Computed values

Calculations on rock-salt MgSe (space group #225) (at 1.5 GPa) with GLLB-SC yield a theoretical electronic band gap of 4.0 eV. Experiment gives MgSe (zinc blende, F-43m) at ambient pressure a band gap of 4.05 eV (300 K). With rMS-RPBEl, we obtain for Nb3AsN (space group Pm-3m) a mean atomic volume of 15 A^3/atom. Calculations on IrVSb (space group #216) (at 2.5 GPa) with DFT (r2SCAN) yield an a-axis length of 6.047 angstrom, a crystallographic density Dx of 10.96 g cm⁻³, an average nearest-neighbor distance of 2.619 angstrom and an average distance from the Ir site to its 8 nearest neighbors of 2.619 angstrom. With SG4, we obtain for NbYN2 (space group #166) a density of states N(E) averaged over approximately EF ± 0.2 eV of 0.359 states/eV per atom and a mean carrier speed at the Fermi energy of 5.626 10⁵ m/s. With hybrid DFT (HSE06), we obtain for Al2TiSi (space group #119) (using the ZrAl2Si cell parameters) a density of states N(E) averaged over approximately EF ± 0.2 eV of 0.177 states/eV per atom and a mean carrier speed at the Fermi energy of 3.267 10⁵ m/s. With hybrid DFT (HSE06), we obtain for CuAg (space group #194) a mean atomic volume of 17 A^3/atom. With DFT (PBEsol), we obtain for ZnBaGe (space group #194) a softest optical mode frequency at q = 0 (negative if unstable) of 64.49 cm⁻¹. With DFT (PBEsol), we obtain for SnRh6Sb (space group #225) an enthalpy of formation of -0.2 eV per atom.